Computed values

RPA@r2SCAN predicts that TiRuCu [I4mm, #107] has an energy of formation of -0.2 eV/atom. AM05 predicts that Ni6In5Sn [R32, #155] (+2.25% shear strain between [0001] and [1-100]) has a density of states within about 0.4 eV of the Fermi level of 0.543 states/eV per atom. PET-OMAD-S (machine-learned potential) predicts that Ti4GaSn [C2/m, #12] has a volume of 17 Å³/atom. DFT-LDA predicts that MgCu2GeSeTe3 [Cm, #8] (remark: doubtful: it includes the strain energy of another functional's geometry) has an energy of formation of -0.3 eV/atom. DFT-LDA predicts that potassium metaniobate (KNbO3) [R-3, #148] has a mean electronic relative permittivity of 3.847, a long-wavelength refractive index (mean over directions) of 1.962 and a birefringence (extraordinary less ordinary index) of -0.351. Measurements on KNbO3 (Amm2) find an electronic permittivity of 4.69, a refractive index of 2.33 (at 633 nm) and a size of the birefringence of 0.1478 (single crystal). rVV10 gives SeP2O6F2 [P-3, #147] a volume of 13 Å³/atom. DFT (r2SCAN) gives SrPtGe3 [I4mm, #107] (on the lattice of SrNiGe3) a mean distance to the nearest neighbour of 2.596 Å and a mean distance from the Pt site to its 5 nearest neighbours of 2.449 Å. N12 predicts that Ti2SiGe [P2/m] (remark: doubtful) has a mean Fermi velocity of 3.479 10⁵ m/s.